Simulation summary

BiTeS4 [P-1, no. 2] / r2SCAN meta-GGA (remark: without spin-orbit coupling) / calculated VBM–CBM gap 0.27 eV
Y2Mn3Ni [R-3m, no. 166] / r2SCAN meta-GGA / compression modulus 66 GPa
Ca3TbAlTi3O12 [Ia-3, no. 206] / B3LYP (remark: 4f levels left out) / calculated smallest valence-to-conduction band separation at the same k-point 6.04 eV / calculated band gap in the presence of spin-orbit coupling 5.96 eV
ScTiSbO6 [P6322] / r²SCAN+rVV10 / V/N 11.6 A^3/atom
Ba2Fe3O7 [R3m, no. 160] / r2SCAN meta-GGA / net magnetic moment μ 0.00 μ_B/atom
MnGaAlTe3Se [Pmn21, no. 31] / HSE06 hybrid DFT / calculated VBM–CBM gap 1.08 eV
Be2SiON2 [Cmc21, no. 36] / r2SCAN meta-GGA / density 3.11 g/cm³ / energy above the convex hull of competing phases 34 meV/atom / cohesive energy 6.01 eV/atom
RuSbO4 [I41md] / HSE06 hybrid DFT / mean altermagnetic spin-splitting energy calculated with the HSE06 hybrid functional 0.093 eV